First-principles data

Within DFT-r2SCAN, substitutional Ti on the Nb site (Ti(Nb)) in hexagonal niobium diboride (1-in-8 replacement) is found to have a substitution energy of -1.22 eV.
Substitutional In on the Ge site (In(Ge)) (next to 3 S and 3 Se) in Ge3SSeTe [#156] (1-in-12 replacement) was studied in MACE-MPA-0 (machine-learned potential), where its substitution energy equals -0.38 eV.
Within DFT-PBEsol, substitutional Ta on the Zr site (Ta(Zr)) in ZrPt3Si4 [#6] (biaxially strained by -3% in the ordered crystal's own (001) plane, 1 out of 4) is found to have a substitution energy of 0.16 eV.
Within optB88-vdW, Si substituting for As in La6GaAs [P4/mmm] (1 in 4) (remark: doubtful: it includes the strain energy of another functional's geometry) is found to have a substitution energy of 1.17 eV.
Within DFT-PBEsol, substitutional O on the N site (O(N)) (next to 3 Al and 1 In) in InAlN2 [#156] (1-in-18 replacement) is found to have a substitution energy of -1.51 eV.
Substitutional Sr on the Ba site (Sr(Ba)) in cubic barium metastannate (1-in-7 replacement) was studied in r²SCAN+D3(BJ) (remark: doubtful: it includes the strain energy of another functional's geometry), where its substitution energy equals -0.02 eV.
Within MACE-MPA-0 (machine-learned potential), substitutional P on the N site (P(N)) (next to 2 Nb and 4 Ta) in Nb2TaCN2 [#107] (1-in-10 replacement) is found to have a substitution energy of 1.18 eV.
Ag substituting for W in W [Im-3m] (1 in 32) was studied in PET-MAD-S 1.6 (machine-learned potential), where its substitution energy equals 2.44 eV.
Substitutional Cl on the Se site (Cl(Se)) in K2Se (dipotassium selenide) [#139] (biaxial ε∥ = +1.5% on (001), doping level 1/8) was studied in MACE-MPA-0 (machine-learned potential) (remark: doubtful), where its substitution energy equals -0.49 eV.
Substitutional Ni on the Pt site (Ni(Pt)) in PtZn2 [#225] (1-in-8 replacement) was studied in DFT-PBE (remark: doubtful), where its substitution energy equals 1.16 eV.
Within PET-OMat-S (machine-learned potential), substitutional Mo on the Mn site (Mo(Mn)) (next to 4 Co and 4 Mn) in Hg2CuTi-type Mn2CoGe (1-in-16 replacement) is found to have a substitution energy of 0.68 eV.
Within DFT (LDA), substitutional Cd on the Na site (Cd(Na)) in NaScO2 [#166] (biaxial ε∥ = +4.5% on (0001), doping level 1/7) (remark: doubtful: it includes the strain energy of another functional's geometry) is found to have a substitution energy of 3.19 eV.